Computed values

Crystal  Space group  Case  Method  Highest power factor over relaxation time (300 K) [×10¹⁰ W/(m K² s)]  Highest power factor over relaxation time (600 K) [×10¹⁰ W/(m K² s)]  Highest power factor over relaxation time (900 K) [×10¹⁰ W/(m K² s)]
BaLa₂O₄  Cmcm, No. 63  electron transport  HSE06 + spin-orbit coupling  3.7  10  18